Calculated properties

r²SCAN+SOC predicts that Ge-site Sn (site 3 of 6) in Ge6Si3C (Cm) (substitution level 1/18) has a density of states N(E) averaged over approximately E_F ± 0.4 eV of 0.058 states/eV per atom.